PBEsol ΔSCF on r2SCAN+rVV10 geometries run on clean Rh(111), surface Rh atom (bonded to 9 Rh, and to Mg of the adsorbate; level with the adsorbate-free surface's top heavy atom; one of 3 alike) beside reacted MgCp2 (split into C5H5Mg (on Rh) and C5H5 (on Rh)), surface coverage 1.01 nm⁻² (remark: its lab check passed, but had no case like this; other products may be lower) finished: Rh 3d5/2 core-level binding energy relative to EF (calibrated against one experimental peak) = 306.79 eV, Rh 3d5/2 binding energy shift relative to the substrate peak = -0.43 eV